EuMg2As2 [P-3m1], -0.5% isotropic strain within the (0001) plane by LDA -> net magnetization 1.39 Bohr magnetons per atom
Al4PtCo5La2 [Cmmm] by r2SCAN -> net magnetization 0.29 Bohr magnetons per atom
ErHAt2 [P63/mmc] by rVV10 -> net magnetization 0.73 Bohr magnetons per atom
NbReSeTe3 [P3m1] by optB88-vdW (remark: doubtful: a missing or small moment may come from starting with too little spin, or none) -> net magnetization 0.02 Bohr magnetons per atom
CrCuSe2 [R3m], at a pressure of 10 GPa by HSE12 -> net magnetization 0.75 Bohr magnetons per atom
VHf3C2N2 [P4mm] by PBEsol -> net magnetization 0.05 Bohr magnetons per atom
Ti3Zn2Cd [Cmmm] by WC -> net magnetization 0.27 Bohr magnetons per atom
NiCrBaAs2 [I-4m2], at a pressure of 12 GPa by r2SCAN -> net magnetization 0.40 Bohr magnetons per atom
Mn4Pd3Pt [I4/mmm], -2.4% axial strain in the [100] direction by HSE06 -> net magnetization 0.00 Bohr magnetons per atom
Ni9CuAg2 [C2/m] by r2SCAN -> net magnetization 0.52 Bohr magnetons per atom
NiCoZrSi2 [I-4m2], -2% axial strain in the [001] direction by LAK -> net magnetization 0.29 Bohr magnetons per atom
FeCoSi2 [P4/mmm] by mBEEF -> net magnetization 0.28 Bohr magnetons per atom